Simulation summary

HSE predicts that CaFe2O4-type Co2CaO4 (+0.5% uniaxial strain along [100]) has a calculated Eg of 3.49 eV.
GGA-PBE gives ordered Si0.5Ge2.5N4 [Pm, monoclinic] a calculated Eg of 2.16 eV.
GGA-PBE predicts that Ga2NiLi [Fm-3m, cubic] (on the lattice of LiPtGa2) has a calculated Eg of 0.00 eV.
HSE06@PBE predicts that GeSi2N4 [Pm] (+1.5% biaxial strain in the (100) plane) has a calculated Eg of 4.69 eV.
HSE06@PBE gives Ge2As2Te5 [P-3m1, trigonal] (+0.8% biaxial strain in the (0001) plane) a calculated Eg of 0.44 eV.
r²SCAN gives NbHfGe2 [R-3m, rhombohedral] a calculated Eg of 0.00 eV.
GGA-PBE predicts that RuAl3Ta4 [Im-3m, cubic] has a calculated Eg of 0.00 eV.
HSEsol predicts that ordered In0.75Ga0.25N [Pm, monoclinic] (+3% uniaxial strain along [010], other dimensions held) has a calculated Eg of 0.90 eV.
PBE0@PBE predicts that LaGaO3 [P63/mmc] has a calculated Eg of 4.79 eV. As measured, LaGaO3 (orthorhombic perovskite, Pnma) has a band gap of 4.4 eV.
AM05 gives B1 lead sulphide a calculated Eg of 0.43 eV. When it is measured, the band gap is 0.41 eV (direct).
HSEsol predicts that AlFeBi2O6 [R3, rhombohedral] (remark: not the ground state) has a calculated Eg of 3.16 eV.
r2SCAN+D3(BJ) gives ordered WS0.75Se1.25 [P3m1, trigonal] a calculated Eg of 0.80 eV.
LDA predicts that a freestanding sheet of W3S5Te (+1.5% biaxial strain in its plane) has a calculated Eg of 1.50 eV.
HSE gives TiCoF6 [Fm-3m, cubic] (-4.5% biaxial strain in the (001) plane) (remark: not the ground state) a calculated Eg of 2.96 eV.
GGA-PBEsol gives In3GaTe4 [I422] (+3% biaxial strain in the (110) plane, other dimensions held) a calculated Eg of 0.00 eV.
GGA-PBE gives HfSSe [P21/m, monoclinic] (+0.8% uniaxial strain along [001]) a calculated Eg of 0.55 eV.
RPBE gives ordered AlP0.8As0.2 [Imm2, orthorhombic] a calculated Eg of 1.52 eV.
r2SCANh gives SnTiBa2O6 [Fm-3m, cubic] (+2.4% biaxial strain in the (001) plane, other dimensions held) a calculated Eg of 3.81 eV.
r2SCANh gives GeZrO4 [Pc, monoclinic] (on the lattice of HfZrO4) a calculated Eg of 4.16 eV.
HSE gives BaSrTi2O6 [Amm2] a calculated Eg of 3.46 eV. Experimentally, Ba0.5Sr0.5TiO3 (alloy, Pm-3m) has an optical gap of 3.2 eV (film, spin-coated at 8000 rpm on Si, annealed at 850 C, Tauc plot from reflectance).
GGA-PBEsol gives PbGeO4 [Cmmm, orthorhombic] a calculated Eg of 0.00 eV.
HSE06@PBE gives Y2SiGeO7 [Cm, monoclinic] a calculated Eg of 6.34 eV.
GGA-PBEsol predicts that PtAl2 [I4/mcm, tetragonal] has a calculated Eg of 0.00 eV. Measurements on PtAl2 (Fm-3m) find a band gap of 0 eV (a metal, no gap).
GGA-PBEsol gives monoclinic dirubidium molybdate a calculated Eg of 4.42 eV.
HSE06@PBE gives Cd4SSeTe2 [P3m1] (+0.75% biaxial strain in the (0001) plane) a calculated Eg of 0.85 eV.
HSE gives a sheet of MoSeTe a calculated Eg of 1.76 eV.
HSE06@PBE predicts that Pb2PTaO6 [Amm2, orthorhombic] has a calculated Eg of 2.16 eV.
WC gives hafnium orthosilicate [P312, trigonal] a calculated Eg of 4.93 eV. In experiments on HfSiO4 (amorphous), the band gap is 6.0 eV.
PW91 predicts that NiTeSe [P3m1, trigonal] (+2% uniaxial strain along [0001]) has a calculated Eg of 0.00 eV.
r2SCAN+rVV10 predicts that CuGeO2 [P4mm, tetragonal] (at 1 GPa) has a calculated Eg of 0.00 eV.
PBE0@PBE gives Al2SbBi [Pm, monoclinic] (Pm order with 56% unlike pairs) a calculated Eg of 1.81 eV.
GW (G0W0@PBE) predicts that PtZrSi [F-43m, cubic] has a calculated Eg of 1.70 eV.